- TiNi2 (P63/mmc), (10-10) surface, 8.1 Å film: PBEsol workfunction 4.24 eV
- (100) Al₅BaZn₂ surface (Immm), 10.6 Å thick layer: r2SCAN workfunction 3.64 eV
- (112̄0) AuSnU surface (P6₃/mmc), 5.0 Å thick layer: LDA workfunction 4.28 eV
- Y3Au2Zn, (110) film, about 13 Å thick, with Cu for the outermost Au: r2SCAN workfunction 3.37 eV
- (100) Al₅Co₂Ta surface (I4/mmm), 9.7 Å thick layer: PBEsol workfunction 4.61 eV
- (001) C₂CrSc₂ surface (C2/m), 16.5 Å thick layer: PBEsol workfunction 3.39 eV
- Mo2RuNi (I4/mmm), (100) surface, 3.8 Å film: HSE06 (remark: doubtful) workfunction 4.28 eV
- (112̄0) AlCu₂Ni surface (R3m), 6.5 Å thick layer: HISS workfunction 4.39 eV
- (110) AlCoNbNi surface (F4̄3m), 6.3 Å thick layer: PBEsol workfunction 4.36 eV
- (100) P₃Y₂Zr surface (I4/mmm), 5.8 Å thick layer: HSE06 workfunction 3.68 eV
- As₂BaIr, slab cut parallel to the (001) plane, around 11 Å in thickness, indices relative to the ordered structure's axes, outermost Ir exchanged for Ru: PBEsol workfunction 3.38 eV
- (110) RuSnTiV surface (F4̄3m), 4.4 Å thick layer: PBEsol+SOC workfunction 4.20 eV
- (110) Mn₂SbTi surface (Fm3̄m), 8.5 Å thick layer: PBEsol (remark: doubtful) workfunction 4.29 eV
- (112̄0) Bi₂HfP₂Ti₃ surface (P3m1), 3.7 Å thick layer: HSE06 workfunction 4.54 eV
- ScNiAlN (P4/nmm), (100) surface, 8.3 Å film: PBEsol workfunction 3.66 eV
- ScZrCu4Ga2 (P-6m2), (11-20) surface, 8.3 Å film: BEEF-vdW workfunction 4.44 eV
- Ge₂IrLa, slab cut parallel to the (001) plane, with a thickness of about 9 Å: optB86b-vdW workfunction 4.16 eV
- NiYb (Pnma), (010) surface, 7.8 Å film: r2SCAN workfunction 3.14 eV
- (112̄0) CuRu surface (P6̄m2), 3.9 Å thick layer: SOGGA workfunction 4.42 eV
- VRh2Ga (P4/mmm), (110) surface, 7.9 Å film: r²SCAN-L workfunction 4.64 eV
- (010) CoFe₂Mn₃ surface (Cmm2), 3.9 Å thick layer: HSE12 (remark: doubtful) workfunction 4.41 eV
- Ir₂MgTi₂, slab cut parallel to the (101) plane, with a thickness of about 11 Å, orientation given in the ordered crystal's own axes: optB88-vdW workfunction 3.96 eV
- (110) Pd₅Zr₃ surface (P4/mmm), 9.7 Å thick layer: r2SCAN workfunction 4.07 eV
- PtSe₆Ta₂ (C2/m), two-dimensional structure, layer count 2: rVV10 (remark: doubtful) workfunction 5.16 eV